AgSbTi$_{2}$O$_{6}$ in No. 146, -1.5% biaxial strain in the (0001) plane
functional: PBE
lattice strain perpendicular to the (0001) planes: 1.382 %

CdZn3O4 in Amm2, +4.5% biaxial strain in the (001) plane, other dimensions held
functional: SevenNet-l3i5+D3(BJ) (machine-learned potential)
softest optical mode frequency at q = 0 (negative if unstable): 70.29 1/cm

CdSiMoO6 in P312, +3.6% uniaxial strain along [1-100], other dimensions held
functional: PBE
calculated direct band gap: 1.998 eV

Li$_{6}$EuAl$_{6}$ in No. 12
functional: PBE+U
volume: 18.1 Å3/atom

ordered Ga$_{0.5}$Al$_{0.5}$N in No. 156, -1% biaxial strain in the (0001) plane
functional: PET-OMat-S (machine-learned potential)
volume: 11.0 Å3/atom

InGaAl2N4 in P3m1
functional: HSE06
calculated bandgap: 2.55 eV

WReO$_{6}$ in No. 123, +1.5% biaxial strain in the (110) plane
functional: PBE
lattice strain perpendicular to the (110) planes: -1.153 %

ordered Sc$_{0.6}$Al$_{0.4}$N in No. 12
functional: PBE
a: 10.24 Å
b lattice parameter: 3.093 Å
unit-cell edge length c: 7.555 Å
density ρ: 4.136 g/cc
average nearest-neighbor distance: 2.113 Å
cell angle beta (conventional cell): 119.6 degrees

TaSbSe$_{5}$ in No. 107
functional: MACE-MPA-0 (machine-learned potential)
enthalpy of formation: 0.01 eV per atom

InTe, sheet
functional: PBEsol
average in-plane Young's modulus Y$_{2D}$: 43.51 N/m

ordered Sn$_{0.5}$Ge$_{0.5}$Se in No. 99
functional: PBE
remark: doubtful: the gap is so narrow that the bands may be crossed or inverted
calculated direct band gap: 0.477 eV

Pt4Bi7Sb in R3
functional: PET-OMat-S (machine-learned potential)
softest optical mode frequency at q = 0 (negative if unstable): 32.72 1/cm

ThSi2 in I4/mmm
functional: LDA
remark: doubtful
electronic density of states near the Fermi level (within about 0.2 eV): 0.686 states/eV per atom

CoAgAl2 in P4/mmm
functional: PBE
remark: not the ground state
electronic density of states near the Fermi level (within about 0.2 eV): 0.490 states/eV per atom
⟨v$_{F}$⟩: 5.023 10⁵ m/s
DOS spin polarization near E$_{F}$: -30.75 %
maximum local spin moment: 0.649 Bohr magnetons

NbSiC$_{2}$ in No. 156
functional: LAK
electronic density of states near the Fermi level (within about 0.4 eV): 0.197 states/eV per atom

AgNiCrO4 in P21/m
functional: PBE+U
total magnetic moment per atom: 0.00 μB per atom